Simulation summary

Pt₂AgCu₃ intermetallic (P4/mmm, tetragonal) by PBEsol+SOC => D(E) averaged from about 0.2 eV below to about 0.2 eV above EF 0.537 states/eV per atom
Ti2ZnGa (I4/mmm) by LAK => D(E) averaged from about 0.2 eV below to about 0.2 eV above EF 0.825 states/eV per atom, mean Fermi speed 3.028 10⁵ m/s
scandium zinc antimonide ScZn₂Sb (I4/mmm, tetragonal) by DFT (LDA) => D(E) averaged from about 0.2 eV below to about 0.2 eV above EF 0.593 states/eV per atom, mean Fermi speed 5.741 10⁵ m/s
Hf₃S₃Se₂Te (P3m1, trigonal) by DFT (LDA) => D(E) averaged from about 0.2 eV below to about 0.2 eV above EF 0.211 states/eV per atom
half-Heusler BiCuMg, at 3 GPa by WC => D(E) averaged from about 0.2 eV below to about 0.2 eV above EF 0.179 states/eV per atom, mean Fermi speed 8.029 10⁵ m/s
LuZr2N3 (P-3m1) by optB88-vdW => D(E) averaged from about 0.2 eV below to about 0.2 eV above EF 0.269 states/eV per atom
Rh (I4/mmm, tetragonal) by rev-vdW-DF2 => D(E) averaged from about 0.2 eV below to about 0.2 eV above EF 1.540 states/eV per atom, mean Fermi speed 5.150 10⁵ m/s
tantalum nickel phosphide TaNiP (P6̄m2, hexagonal), same cell size and shape as HfNiP by DFT-PBEsol => D(E) averaged from about 0.2 eV below to about 0.2 eV above EF 0.180 states/eV per atom, mean Fermi speed 3.449 10⁵ m/s, maximum spin magnetic moment on a single atom 0.000 μB, intraband plasma frequency ωp (isotropic average) 1.703 eV, unscreened plasma frequency along c 1.749 eV, mean ρ0 × λ over crystal directions 59.46 10⁻¹⁶ Ω m²
titanium palladium germanide TiPdGe (P6̄m2, hexagonal) by HISS+SOC => D(E) averaged from about 0.2 eV below to about 0.2 eV above EF 0.253 states/eV per atom, mean Fermi speed 4.560 10⁵ m/s
zirconium magnesium silicide ZrMgSi (P6̄m2, hexagonal), same cell size and shape as ZrZnSi by DFT-HSE06 => D(E) averaged from about 0.2 eV below to about 0.2 eV above EF 0.136 states/eV per atom
WCuAl (Fmmm) by HSEsol => D(E) averaged from about 0.2 eV below to about 0.2 eV above EF 0.287 states/eV per atom
TiTa2Mo (Fm-3m), on the lattice of TiV2Mo by DFT-HSE06 => D(E) averaged from about 0.2 eV below to about 0.2 eV above EF 1.035 states/eV per atom, mean Fermi speed 6.245 10⁵ m/s